Computed values

CaNi4B4 (space group P42/n) by r2SCAN meta-GGA → shear modulus 80.4 GPa, modulus of elasticity in tension 211 GPa, ν 0.31, ρ_calc 5.65 g/cm3, K 185 GPa, universal anisotropy 0.29
LaScNi₂Si₂ (space group #164) by r2SCAN meta-GGA → reflectance at 450 nm 44 %, reflectance at 550 nm 42 %, reflectance at 633 nm 44 %, reflectance at 650 nm 46 %
Sr₂CrTiO₆ (space group #12) by r²SCAN+U → single-crystal elastic constant C44 104 GPa, single-crystal elastic constant C55 108 GPa, single-crystal elastic constant C66 116 GPa, single-crystal elastic constant C15 -19.7 GPa, single-crystal elastic constant C25 7.6 GPa, single-crystal elastic constant C35 -1.9 GPa
Rb₂Li₃GaS₄ (space group #72) by r2SCAN meta-GGA → energy above hull (E_hull) 0.0 meV atom⁻¹, cohesive energy E_c 3.52 eV/atom, ρ_calc 2.91 g/cm3
C9H10ClFO2S (space group P-1) by r²SCAN+rVV10 → Cl NQCC (absolute value) 68.5 MHz, Cl NQR frequency ν_NQR (highest line) 34.2 MHz, V_zz at the F nucleus 27.3 ×10²¹ V/m², fluorine electric field gradient (EFG) asymmetry parameter 0.17
PdU₂S₄ (space group #43) by r2SCAN meta-GGA → energy above hull (E_hull) 0.0 meV atom⁻¹, cohesive energy E_c 5.43 eV/atom, ρ_calc 7.82 g/cm3, spin-orbit-corrected formation energy per atom -1.591 eV/atom
Sr₃Th₂PaP₆ (space group #12) by r²SCAN+rVV10 → ΔH_f -1.56 eV/atom
ZnAl₂Br₈ (space group #12) by r²SCAN+rVV10 → energy above hull (E_hull) 21 meV atom⁻¹, cohesive energy E_c 3.07 eV/atom, ρ_calc 3.81 g/cm3